DFT results

r2SCAN predicts that tetragonal CPb₉ in I4̄ (remark: doubtful: the result may have an error that comes from the set-up or the analysis) has a Pb-site bond distance averaged over the first neighbor shell of 3.067 Å.
rVV10 predicts that monoclinic Pb₂Ge₂Se₂TeS in Pm has a Pb-site bond distance averaged over the first neighbor shell of 3.254 Å.
PBEsol gives GePb4C in Cm a Pb-site bond distance averaged over the first neighbor shell of 2.874 Å.
r2SCAN gives monoclinic Pb₃C₂Ge in Cm a Pb-site bond distance averaged over the first neighbor shell of 2.358 Å.
PBEsol predicts that monoclinic PbSi₄CGe₄ in Cm has a Pb-site bond distance averaged over the first neighbor shell of 2.353 Å.
r2SCAN gives orthorhombic Pb₇C in Amm2 (remark: doubtful: the result may have an error that comes from the set-up or the analysis) a Pb-site bond distance averaged over the first neighbor shell of 3.042 Å.
rev-vdW-DF2 gives monoclinic Pb₂Ge₂SSeTe₂ in Pm a Pb-site bond distance averaged over the first neighbor shell of 3.289 Å.
PBE gives monoclinic Pb₃N₂P₂ in Pm a Pb-site bond distance averaged over the first neighbor shell of 2.485 Å.